First-principles data

[r²SCAN+rVV10] Cs3Ag2PdCl9 in P-3m1, No. 164: wavelength (dip in reflectance) = 400 nm, reflectance (dip in reflectance) = 1 %
[r2SCAN meta-GGA] Ni2Cu3Zn3 in Pmmm, No. 47: wavelength (dip in reflectance) = 720 nm, reflectance (dip in reflectance) = 56 %